| formula | symmetry | system | functional | remark | result |
|---|---|---|---|---|---|
| gaseous B(NH2)3 | - | name: triaminoborane | ωB97M-V//ωB97X-D3(BJ) | not checked against measurements | adiabatic ionization energy 8.98 eV |
| Al2Y | Fd-3m | 0.2 at.% excess Y | r²SCAN + transition-state theory with r²SCAN vibrations | this method missed its lab check on diffusion in compounds; a lower path may exist | E_a of the formula-unit net-transport diffusivity (not tracer) at 300 °C 2.04 eV; common logarithm of the net-transport formula-unit diffusivity (not a tracer diffusivity) in cm²/s at 100 °C -31.9; common logarithm of the net-transport formula-unit diffusivity (not a tracer diffusivity) in cm²/s at 300 °C -22.3; common logarithm of the net-transport formula-unit diffusivity (not a tracer diffusivity) in cm²/s at 400 °C -19.6; Arrhenius prefactor of the formula-unit diffusivity for net mass transport, non-tracer 5e-05 cm²/s; activation volume describing the pressure dependence of the net-transport, non-tracer diffusivity of entire formula units 0.72 atomic volumes |
| Σ = 19 (116)[1-10] symmetrical tilt boundary in CsCl-type NiAl | - | - | DFT-PBEsol | not checked against measurements | separation work 3.97 J/m² |
| a-InGaZnO4 | - | In atom (bonded to 5 O; to 6 O without the defect; 2.37 Å from the defect) at an O vacancy (charge 0; the missing O was bonded to 1 In and 3 Ga; nearest metals Ga at 1.8 Å, Ga at 2.3 Å, Ga at 2.3 Å, In at 2.4 Å and Ga at 3.6 Å) | HSE06 on r²SCAN geometries | such values missed their lab check, which had only other elements; a learned potential made the glass; it may ionize in a larger cell; the sign means little, as η is near 1 | ¹¹⁵In C_Q -165 MHz |
| gaseous 2-C5F8 | - | name: octafluoro-2-pentyne | ωB97M-V without VV10//ωB97X-D3(BJ) | - | molecular dipole moment 0.04 D; static electronic polarizability (α_xx + α_yy + α_zz)/3 10.1 Å^3 |
| the reaction HCO* → CH* + O* on Ir(111) precovered with 5.8 CH per nm² | - | 1.03 nm² cell | harmonic transition-state theory on rev-vdW-DF2 | this method missed its lab check on clean surfaces' barriers; the barrier may be too high, as the path starts above the reactants' lowest state | log10 of the forward rate coefficient in s⁻¹ at 200 °C -6.3; log10 of the forward rate coefficient in s⁻¹ at 300 °C -2.9; log10 of the forward rate coefficient in s⁻¹ at 400 °C -0.5; log₁₀(k_−1/s⁻¹), reverse step, per site with θ = 1 for each reacting adsorbate, T = 300 °C -0.4 |
| decomposition of *CNH2 to *NH2 and *C on C-modified Rh(111) (C adatom coverage 4.0 nm⁻²) | - | 1.01 nm² cell | harmonic transition-state theory on rev-vdW-DF2 | this method missed its lab check on clean surfaces' barriers; the layer rearranges into a higher form than its reference, and a lower one may exist | log10 of the forward rate coefficient in s⁻¹ at 200 °C -8.3; log10 of the forward rate coefficient in s⁻¹ at 300 °C -4.7; log10 of the forward rate coefficient in s⁻¹ at 400 °C -2.2; log₁₀(k_−1/s⁻¹), reverse step, per site with θ = 1 for each reacting adsorbate, T = 300 °C 4.2 |
| ZnF2 surface with (110) orientation | - | reaction Zn* + 2 F* + 2 NH3(g) → Zn vacancy + ZnF2(NH3)2(g) at a top Zn atom (originally bonded to 5 F), 1.65 nm² cell | rev-vdW-DF2//r²SCAN+rVV10 | not checked against measurements | ΔE_rxn per atom removed (overall reaction) 1.54 eV |
| 4H-CSi | - | complex formed by fluorine substituting for carbon and phosphorus substituting for carbon, 4H polytype, charge 0, on the C site with 4 Si at 1.89 Å, atom: F with 1 Si at 1.60 Å, part of the defect | PBEsol ΔSCF on r²SCAN geometries | such values missed their lab check, which had only other elements | F 1s BE shift referenced to the fluorine-on-carbon defect with charge +1 -1.33 eV |
| isolated system of one neutral rubidium atom and one neutral rhenium atom | - | lowest electronic state found, spin-unrestricted | scalar-relativistic r²SCAN | - | 2M_S at R = 0.8 Å 0.00; 2M_S at R = 0.9 Å 0.00; 2M_S at R = 1 Å 2; 2M_S at R = 1.1 Å 2; 2M_S at R = 1.2 Å 2; 2M_S at R = 1.3 Å 2 |
| Zn in place of one Si atom in the top plane of the Mo/Si-terminated tetragonal MoSi2(110) surface | - | - | rev-vdW-DF2 | - | Zn height above the topmost atoms of the clean surface 0.26 angstrom; distance of Zn from the ideal lattice position 0.27 angstrom; shortest d(Zn–Si) 2.55 angstrom; shortest d(Zn–Mo) 2.74 angstrom; net Bader charge of Zn 0.12 e; Δr_max (host atoms) 0.10 angstrom |
| reaction [MoO3(OH)]⁻ + C6H8O7 ⇌ [MoO2(C6H6O7)(OH)]⁻ + H2O in aqueous solution | - | ligand, in any protonation state: citrate | ωB97M-V/SMD//B3LYP-D4 with 12 explicit outer waters | not checked against measurements, and ωB97M-V/SMD's mean absolute error on binding constants is 1.8 log units | log10(K_eq) at T = 25 °C 6.2; standard Gibbs energy of reaction (Δ_rG°) at 25 °C -35.6 kJ mol⁻¹ |